DFT results

HSE06 gives Sr2(CN2)F2 (P-3m1) a calculated least direct gap of 5.05 eV. the RPA on formation and cohesion (on r²SCAN's orbitals) gives Ti3Os (Immm) a cohesive energy by the RPA of 5.97 eV per atom.